Computed values

Calculations on ScFe12 [I4/mmm] with DFT-PBEsol yield an a of 8.086 Å and a c-axis length of 4.600 Å.